DFT results

## beta-Ga2O3 (space group C2/m), vacancy of O next to a vacancy of O, on the O site with 3 Ga neighbours at a mean 1.91 Å and the O site with 4 Ga neighbours at a mean 2.01 Å, net spin 1 μB at charge +3 and 0 μB at charge +2, in a metastable form at charge +2
DD-r2SCAN + one-dimensional multiphonon theory with HSE06 coupling results
remark: one charge is never the lowest (negative U); the pair isn't bound at some charges; other routes probably dominate; such values missed their lab check badly, and real capture can be far faster
direct multiphonon capture cross-section at 300 K (electron capture at charge +3): 1.7e-19 cm²

## gaseous Mg(SH)2, name: bis(sulfanyl)magnesium
ωB97X-D3(BJ) results
Hirshfeld charge on the Mg atom: 0.61 e
Hirshfeld charge on each sulfanyl ligand: -0.31 e

## Cs adatom on porous free-standing graphene lacking one six-atom ring, the 6 dangling-bond edge atoms each capped by one H
r2SCAN+rVV10 results
remark: this method missed its lab check
binding energy (at its deepest site, against the free atom, positive if bound): 1.67 eV
energy relative to the free atom (at the transition state for passing through): 1.75 eV
energy relative to bulk Cs (at its deepest site): -0.89 eV
energy relative to bulk Cs (at the transition state for passing through): 2.53 eV
energy relative to an adatom on the pristine sheet (at its deepest site): 0.08 eV
energy relative to an adatom on the pristine sheet (at the transition state for passing through): 3.50 eV

## WO((CH3)3CN) adsorbed on W(110)
RPBE//rev-vdW-DF2 results
remark: the same calculation in rev-vdW-DF2 missed its lab check
formation energy (against W(s), CH4(g), NH3(g), H2O(g) and H2(g)): 2.41 eV

## amorphous HfO<sub>2</sub> film surface with an areal OH density of 6.7/nm², reaction [C2H5S]* + Hf(NMe2)4 → NMe2* + [C2H5S]Hf(NMe2)3 (Hf(NMe2)4 = tetrakis(dimethylamido)hafnium) at a full inhibitor layer of ethanethiol (bound by EtSH + OH* → C2H5S* + H2O; 3.3 per nm²), 1.19 nm² cell
HSE06-D3(BJ)//r2SCAN+rVV10 results
remark: not checked against measurements; from a constrained structure, not a true saddle; one patch of a glass that a learned potential made; the products lie above the transition state
transition-state energy (relative to the separated reactants): -0.24 eV

## product complex of the gas-phase ligand exchange Cu(hfac)(vtms) + AlH3 → CuH(vtms) + AlH2(hfac), singlet; hfac: hexafluoroacetylacetonate, vtms: vinyltrimethylsilane, SiC5H12
ωB97X-D3(BJ) results
Al-O distance (bond that the reaction forms): 1.88 Å
Al-O Mayer bond order (bond that the reaction forms): 1.21

## step in which adsorbed AlH<sub>3</sub> and adsorbed CuI react to give adsorbed AlH<sub>3</sub>I and adsorbed Cu on Al-terminated θ-CuAl<sub>2</sub>(001)
rev-vdW-DF2 results
remark: this method puts whole depositions too far uphill; the surface itself rearranges
reaction energy (each species adsorbed separately): 0.13 eV

## the aqueous cleavage of the Si-Si bond of SiH(OH)-SiH2 in the ring SiH(OH)(SiH2)3 (a cluster model of amorphous silicon) by water, 3 further explicit waters, in pure water, direct path with no adduct
PBE0-D3(BJ)/SMD//B3LYP-D4 results
remark: this method missed its lab check
Gibbs energy of the reactant complex relative to the separated reactants (25 °C): 12.0 kJ/mol
Gibbs energy of the first transition state relative to the separated reactants (Si-O forms, Si-Si breaks and H transfer, 25 °C): 64.8 kJ/mol
Gibbs energy of the intermediate relative to the separated reactants (with the bond broken and a new group on the center, 25 °C): 21.8 kJ/mol
Gibbs energy of the second transition state relative to the separated reactants (2 H transfers, 25 °C): 22.1 kJ/mol
Gibbs energy of the product complex relative to the separated reactants (25 °C): -110.9 kJ/mol